compound & space group & system & method & remark & result \\
\hline
monoclinic InGaZnO$_4$ & P2/m & zinc antisite on the gallium site next to a tin-on-gallium substitution, Ga and Zn ordered in rows, charge +1, spin 1/2, about C1 symmetry & DD-PBE0 on HSE06 geometries & - & spin population summed over all Ga atoms -0.01 electrons; spin population summed over all In atoms 0.00 electrons; spin population summed over all O atoms 1.00 electrons; spin population summed over all Sn atoms 0.00 electrons; spin population summed over all Zn atoms 0.01 electrons \\
diamond (C) & - & substitutional platinum atom, net spin 3 μB at charge -1 and 2 μB at charge -2 & HISS & such values missed their lab check & Franck–Condon relaxation energy in charge state -1 after a vertical transition from charge state -2 0.22 eV; dimensionless Huang–Rhys coupling constant S for the defect relaxing in charge state -1 from its charge -2 geometry 7.6; accepting-mode phonon energy ħΩ for charge state -1, along the -1/-2 configuration coordinate 29 meV; Franck–Condon relaxation energy in charge state -2 after a vertical transition from charge state -1 0.22 eV; dimensionless Huang–Rhys coupling constant S for the defect relaxing in charge state -2 from its charge -1 geometry 7.5; accepting-mode phonon energy ħΩ for charge state -2, along the -1/-2 configuration coordinate 30 meV \\